{"compound": "titanium dioxide", "space_group": "P3_121, #152", "system": "uniaxial [1-100] strain of -0.8%", "method": "PBEsol", "length of lattice vector a [Å]": 5.681, "unit-cell edge length c [Å]": 6.297, "ρ_calc [g/cm3]": 2.249, "mean nearest-neighbor separation [Å]": 1.807, "shortest O nearest-neighbour distance [Å]": 1.807, "d_max from O to its first coordination shell [Å]": 1.809, "observed": "unstrained TiO2 (tetragonal 4/mmm): density 4250 kg/m³ (single crystal)"}
{"compound": "cubic indium nitride", "system": "uniaxial [111] strain of -1%", "method": "PBE", "length of lattice vector a [Å]": 5.030, "ρ_calc [g/cm3]": 6.724, "mean nearest-neighbor separation [Å]": 2.174, "shortest In nearest-neighbour distance [Å]": 2.174, "d_max from In to its first coordination shell [Å]": 2.180, "mean strain normal to the load axis [%]": 0.245, "observed": "unstrained InN (3C, F-43m): a = 4.98 Å (298 K); unstrained InN (cubic, F-43m): density 6.97 g/cm³ (X-ray)"}
{"compound": "SnGeSeTe", "space_group": "Pmc2_1, #26", "method": "r2SCAN+rVV10", "length of lattice vector a [Å]": 4.130, "b-axis lattice constant [Å]": 4.578, "unit-cell edge length c [Å]": 11.79, "ρ_calc [g/cm3]": 5.926, "mean nearest-neighbor separation [Å]": 2.647, "shortest Se nearest-neighbour distance [Å]": 2.513}
{"compound": "FeCoNi", "space_group": "I4mm, #107", "method": "PBE", "length of lattice vector a [Å]": 2.490, "unit-cell edge length c [Å]": 10.83, "ρ_calc [g/cm3]": 8.585, "mean nearest-neighbor separation [Å]": 2.486, "shortest Fe nearest-neighbour distance [Å]": 2.490, "d_max from Fe to its first coordination shell [Å]": 2.544}
{"compound": "CuFeP", "space_group": "P-62m", "method": "PBE", "length of lattice vector a [Å]": 6.004, "unit-cell edge length c [Å]": 3.457, "ρ_calc [g/cm3]": 6.940, "mean nearest-neighbor separation [Å]": 2.304}
{"compound": "ScInAl2O6", "space_group": "R3, #146", "system": "-2% (0001) biaxial strain", "method": "PBEsol", "length of lattice vector a [Å]": 5.008, "unit-cell edge length c [Å]": 13.46, "ρ_calc [g/cm3]": 5.276, "mean nearest-neighbor separation [Å]": 1.904, "shortest O nearest-neighbour distance [Å]": 1.864, "d_max from O to its first coordination shell [Å]": 2.265}
{"compound": "BaTi3O6", "space_group": "P4/mmm, #123", "system": "external pressure of 12 GPa", "method": "PBE", "remark": "doubtful: the run may have ended in a false, metastable or unconverged electronic or spin state", "length of lattice vector a [Å]": 3.871, "unit-cell edge length c [Å]": 7.612, "ρ_calc [g/cm3]": 5.489, "mean nearest-neighbor separation [Å]": 2.052, "shortest Ba nearest-neighbour distance [Å]": 2.737, "d_max from Ba to its first coordination shell [Å]": 2.859}
{"compound": "Sc4IrCuAl2", "space_group": "R-3m, #166", "system": "+0.5% (0001) biaxial strain", "method": "PBE", "length of lattice vector a [Å]": 4.713, "unit-cell edge length c [Å]": 22.90, "ρ_calc [g/cm3]": 5.537, "mean nearest-neighbor separation [Å]": 2.856, "shortest Sc nearest-neighbour distance [Å]": 2.835, "d_max from Sc to its first coordination shell [Å]": 2.895}